Within r²SCAN, 3C-SiC (space group F-43m) with 1.56% of the Si atoms replaced by Be (7.6×10²⁰ cm⁻³) (neutral impurities periodically arranged on sites of 3m symmetry, undoped crystal's r2SCAN cell dimensions, no spin-orbit interaction) (remark: not checked against measurements; another form is close in energy, and other methods may prefer it) is found to have a shift of the valence band edge on doping (aligned at the host's cores) of 0.082 eV, a spectral weight kept by the valence band edge of 79 %, a share of the valence band edge on Be of 2.6 %, a spin splitting of the valence band edge (minority minus majority) of -0.031 eV, a shift of the conduction band edge on doping (aligned at the host's cores) of 0.071 eV and a spectral weight kept by the conduction band edge of 99 %. I-doped CdTe (F-43m, 9.0×10²⁰ cm⁻³, 6.25% of Te sites substituted) (ordered neutral dopants, r2SCAN+rVV10 lattice parameters of the pristine host, spin-orbit coupling neglected) was studied in TASK on r2SCAN geometries (remark: not checked against measurements), where its shift of the valence band edge on doping (aligned at the host's cores) equals -0.100 eV, its spectral weight kept by the valence band edge equals 95 %, its share of the valence band edge on I equals 1.4 %, its shift of the conduction band edge on doping (aligned at the host's cores) equals -0.113 eV, its spectral weight kept by the conduction band edge equals 99 % and its share of the conduction band edge on I equals 1.6 %.